| Compound | Symmetry | Theory | Mean atomic volume [Å³ per atom] |
|---|---|---|---|
| AgSb3 | Pm-3m | PET-MAD-S 1.6 (machine-learned potential) | 25 |
| Cs2NaInCl6 | Fm-3m | DFT-PBEsol | 29 |